formula & symmetry & method & result \\
\hline
I5In4Na & #87 & r2SCAN+rVV10 & valence-band hole effective mass within the ab plane 1.0 m0; mh* along c 0.33 m0 \\
AgAsO6Sb & #15 & DFT (r2SCAN) & effective mass of holes in a direction inclined at 3° to [10−1] 1.1 m0; effective mass of holes in the b direction 1.5 m0; valence-band hole effective mass at an angle of 24° to the reciprocal axis a* 2.1 m0 \\
Ce2K2MgSe6 & #12 & r2SCAN+rVV10 & effective mass of holes in the b direction 1.8 m0; mh at 4° to [100] 2.1 m0; valence-band hole effective mass at an angle of 4° to the reciprocal axis c* 14 m0 \\
Ca2S4SnSr & #10 & r2SCAN+rVV10 & valence-band hole effective mass at an angle of 15° to the reciprocal axis c* 0.42 m0; effective mass of holes in the b direction 0.87 m0; mh at 15° to [100] 2.8 m0 \\
CuO2RbTl2 & #58 & r2SCAN+rVV10 & effective mass of holes in the b direction 3.5 m0; mh* along c 3.6 m0; hole effective mass along [100] 3.6 m0 \\
C10H12N2O2 & #4 & r2SCAN+rVV10 & mh at 20° to [100] 2.6 m0; effective mass of holes in the b direction 3.7 m0; effective mass of holes in a direction inclined at 14° to [101] 3.9 m0 \\
ZrO2 & Pca21 & DFT (r2SCAN) & hole effective mass along [100] 1.2 m0; mh* along c 2.6 m0; effective mass of holes in the b direction 7.5 m0 \\
RbYbO2 & R-3m & DFT (r2SCAN) & valence-band hole effective mass within the ab plane 1.8 m0; mh* along c 46 m0 \\
NiO8S2 & #146 & r2SCAN+U & valence-band hole effective mass within the ab plane 36 m0; mh* along c 18 m0 \\
MnO6PaRa2 & #139 & r2SCAN+U & valence-band hole effective mass within the ab plane 4.1 m0; mh* along c 0.52 m0 \\
Na2BaPbO4 & I-42m & DFT (r2SCAN) & valence-band hole effective mass within the ab plane 5.2 m0; mh* along c 1.7 m0 \\
CsRu(PO4)2 & R-3 & DFT (r2SCAN) & valence-band hole effective mass within the ab plane 3.2 m0; mh* along c 31 m0 \\
C12H12AgNO3S & #4 & r2SCAN+rVV10 & effective mass of holes in the b direction 5.8 m0 \\
AgS3Ta & #11 & r2SCAN+rVV10 & effective mass of holes in the b direction 0.13 m0; effective mass of holes in a direction inclined at 18° to [10−1] 2.0 m0; effective mass of holes in a direction inclined at 7° to [101] 3.2 m0 \\
KSrTiF6 & Imma & r2SCAN+U & hole effective mass along [100] 43 m0 \\
C8H5KO4 & Pca21 & r2SCAN+rVV10 & mh* along c 8.4 m0; hole effective mass along [100] 16 m0 \\
H4KN2Rb & #6 & r2SCAN+rVV10 & hole effective mass along [100] 0.87 m0; effective mass of holes in the b direction 2.4 m0; hole effective mass perpendicular to the ab plane 34 m0 \\
AuBrCl2Cs & #139 & r2SCAN+rVV10 & valence-band hole effective mass within the ab plane 0.19 m0; mh* along c 1.0 m0 \\
Br4Cl2K2Ti & #12 & r2SCAN+rVV10 & effective mass of holes in the b direction 0.73 m0; mh* along c 1.0 m0; effective hole mass mh along the reciprocal axis a* 32 m0 \\
BiTeO4 & Cc & DFT (r2SCAN) & mh at 4° to [100] 0.86 m0; effective mass of holes in the b direction 2.6 m0; valence-band hole effective mass at an angle of 4° to the reciprocal axis c* 4.2 m0 \\
BiNa3Pm2Te6 & #12 & r2SCAN+rVV10 & valence-band hole effective mass at an angle of 10° to the reciprocal axis c* 0.99 m0; mh at 10° to [100] 1.2 m0; effective mass of holes in the b direction 1.5 m0 \\
FrNiO9P3 & #155 & r2SCAN+U & valence-band hole effective mass within the ab plane 17 m0; mh* along c 13 m0 \\
BiOsSe & #14 & DFT (r2SCAN) & effective mass of holes in the b direction 0.77 m0; effective mass of holes in a direction inclined at 8° to [101] 0.79 m0; effective mass of holes in a direction inclined at 8° to [10−1] 0.90 m0 \\
C9H14O5 & #4 & r2SCAN+rVV10 & effective mass of holes in the b direction 1.2 m0 \\
F7Hg2Rb3 & #139 & DFT (r2SCAN) & valence-band hole effective mass within the ab plane 1.0 m0 \\
Bi2Na3NpTe6 & #12 & r2SCAN+rVV10 & hole effective mass perpendicular to the ab plane 5.7 m0; effective mass of holes in the b direction 11 m0; hole effective mass along [100] 32 m0 \\
Fe(CO3)(SO4) & P-1 & r2SCAN+U+rVV10 & mh at 11° to [100] 12 m0; effective mass of holes in a direction inclined at 19° to [1−11] 28 m0 \\
BaFLiS & #129 & DFT (r2SCAN) & valence-band hole effective mass within the ab plane 1.1 m0 \\
Cu3PSe4 & #121 & DFT (r2SCAN) & valence-band hole effective mass within the ab plane 0.60 m0; mh* along c 0.46 m0 \\
Na3Ca2ReO6 & C2/m & DFT (r2SCAN) & hole band mass in a direction inclined at 18° to [001] 32 m0 \\
Na2ZnSiTe4 & I-42m & r2SCAN+rVV10 & valence-band hole effective mass within the ab plane 0.46 m0; mh* along c 1.1 m0 \\
LiPb2YTe4 & P2/m & r2SCAN+rVV10 & mh at 6° to [100] 0.21 m0; effective mass of holes in the b direction 0.26 m0; valence-band hole effective mass at an angle of 6° to the reciprocal axis c* 0.33 m0 \\